DFT results

harmonic transition-state theory on optB88-vdW//rev-vdW-DF2 run on reaction Mo(PhMe)2* → Mo(cyclo[C(CH2)CHCHCHCHCH])(PhMe)* + H* on Mo(110) precovered with 9.1 CO per nm², supercell area of 1.75 nm² (remark: the same calculation in rev-vdW-DF2 missed its lab check on clean surfaces' barriers; may be too fast, as any rise to the separated fragments isn't counted) finished: log10(kf/s⁻¹) at 200 °C = 10.6, log10(kf/s⁻¹) at 300 °C = 11.1, log10(kf/s⁻¹) at 400 °C = 11.4
harmonic transition-state theory on r²SCAN+rVV10//rev-vdW-DF2 run on H2* dissociation to 2 H* on NH/Rh(111) at a coverage of 7.9 NH/nm², supercell area of 1.01 nm² (remark: the same calculation in rev-vdW-DF2 missed its lab check on clean surfaces' barriers; the layer rearranges into a higher form than its reference, and a lower one may exist; the slab's lower magnetic state isn't used) finished: log10(kf/s⁻¹) at 200 °C = 10.0, log10(kf/s⁻¹) at 300 °C = 10.2, log10(kf/s⁻¹) at 400 °C = 10.3, log10 kb (s⁻¹ per site, unit coverages) at 300 °C = 9.4, log10 of the reactive sticking coefficient at 300 °C, neglecting site blocking by the layer = -2.2
harmonic transition-state theory on r²SCAN+rVV10//rev-vdW-DF2 run on reaction Ir(cyclo[CCH2CH2CHCHCH2CH2CH])(MeCp)* → Ir(MeCp)* + cyclo[CCH2CH2CHCHCH2CH2CH]* on Ir(111) precovered with 3.7 N per nm², supercell area of 1.61 nm² (remark: the same calculation in rev-vdW-DF2 missed its lab check on clean surfaces' barriers; an adsorbate's ring lies on the surface, and has nearly left its metal; DFT didn't follow the whole path) finished: log10(kf/s⁻¹) at 200 °C = -6.6, log10(kf/s⁻¹) at 300 °C = -3.0, log10(kf/s⁻¹) at 400 °C = -0.5